When the reaction O-H* + HfCl4 → O-HfCl3* + HCl at a full inhibitor layer of butyltrihydroxysilane (bound by Si(nBu)(OH)3 + H* → SiC4H11O2* + H2O; 2.8 per nm²), less one molecule per cell, on amorphous SiO2 with 4.1 OH per nm² (1.45 nm² cell, gas at 10 Pa) is calculated with transition-state theory on HSE06-D3(BJ)//r2SCAN+rVV10 (remark: not checked against measurements; one patch of a glass that a learned potential made; the slab has a lower form; the top may be a constrained point on the way into the layer; with estimated vibrations), the log10(net TOF / s⁻¹) at 150 °C, without competing reactions is 4.1, the log10(net TOF / s⁻¹) at 250 °C, without competing reactions is 4.1 and the log10(net TOF / s⁻¹) at 350 °C, without competing reactions is 4.1.